Calculated properties

| Crystal | Symmetry | Case | Theory | Remark | ΔQ (-3/-4) [amu^½ Å] | Maximum displacement of any atom between the q = -3 and q = -4 geometries [Å] |
|---|---|---|---|---|---|---|
| alpha-quartz silica | P3₂21 | vacant Si site (Va_{Si}), spin magnetic moments of 1 and 0 μB in charge states -3 and -4, respectively, metastable in charge state -4 | HSE06 | an unsure charge correction | 6.13 | 0.92 |